Computed values

InMgRu in Amm2
functional: PET-MAD-S 1.6 (machine-learned potential)
V/N: 17.1 Å³/atom

Y2V2O7 in Fd-3m, at 3 GPa
functional: MACE-MPA-0 (machine-learned potential)
V/N: 11.6 Å³/atom